First-principles data

| formula | symmetry | system | theory | remark | result |
|---|---|---|---|---|---|
| O6 Se2 Ti1 | P2₁/c | - | r²SCAN | - | ρ 3.47 g/cm^3; decomposition energy (negative if stable) -54 meV per atom; E_coh 4.59 eV/atom |
| Mg5 Sn1 Y6 | Cmmm | - | r²SCAN | - | K_0 48 GPa |
| Ca2 Pr1 Rh1 | Pnma | - | r2SCAN, from the optical spectrum | - | intraband plasma energy ħω_p 1.71 eV |
| L21 Pd₂ZrIn | - | - | r²SCAN | - | root-mean-square Fermi speed ⟨v_F²⟩^(1/2) 4.51 10⁵ m/s; plasma frequency along the a axis 4.42 eV; ω_p,b 4.42 eV; ħω_p,c 4.42 eV |
| Ce1 Cs1 Cu1 S3 | Cmcm | temperature: 300 | Boltzmann equation in the hybrid HSE06 | - | HSE06-BTE ⟨κ_l⟩ at 300 K 1.70 W m⁻¹ K⁻¹; lattice thermal conductivity along the least conductive direction at 300 K (BTE, HSE06) 0.68 W m⁻¹ K⁻¹; ratio of maximum to minimum directional lattice thermal conductivity at 300 K from the Boltzmann transport equation with HSE06 3.82; mode-averaged relative phonon linewidth ⟨Γ/ω⟩ (HSE06 + BTE, 300 K) 2.55 %; coherence fraction κ_C/κ_L at 300 K (HSE06, BTE) 5.72 % |
| gadolinium titanium tantalate | P312 | - | r2SCAN+U | - | volume per atom 12.7 Å³ per atom |
| La2 Ni1 Sb1(100) surface | Pnma | - | r²SCAN | - | E_surf 0.87 J/m^2 |
| Ba2 Mn1 Se3 | Pnma | - | r2SCAN+rVV10 | without scattering by spins | aa component of the lattice thermal conductivity tensor at 300 K (BTE with r2SCAN force constants) 1.61 W m⁻¹ K⁻¹; r2SCAN lattice thermal conductivity κ_L in the b direction at 300 K from the phonon Boltzmann equation 2.64 W m⁻¹ K⁻¹; lattice contribution to the c-axis thermal conductivity at 300 K from Boltzmann transport theory at the r2SCAN level 1.39 W m⁻¹ K⁻¹; isotopically pure average lattice thermal conductivity at 300 K (r2SCAN, BTE) 1.91 W m⁻¹ K⁻¹; maximum directional lattice thermal conductivity at 300 K from the Boltzmann transport equation with r2SCAN 2.64 W m⁻¹ K⁻¹ |